- titanium zirconium nitride (TiZr₂N₃) in P3̄m1, v_Zr⁰, 24-site supercell, all Δμ = 0 relative to the elemental phases: MACE-MPA-0 (machine-learned potential) defect formation enthalpy ΔH_f 3.08 eV
- spinel ZnGa₂O₄ in Fd3̄m, Zn_Ga⁰, 28-site supercell, all Δμ = 0 relative to the elemental phases: SevenNet-0 (machine-learned potential) defect formation enthalpy ΔH_f 2.65 eV
- tin silicide (Sn₃Si₄) in Cm, v_Si⁰ (site 8 of 8), 42-atom simulation cell, Si-rich chemical potentials: SevenNet-l3i5 (machine-learned potential) defect formation enthalpy ΔH_f -0.42 eV
- HfZrN2 in I41/amd, neutral Zr-on-Hf antisite, 32-atom cell, from the pure elements: PET-OMat-S (machine-learned potential) defect formation enthalpy ΔH_f -0.04 eV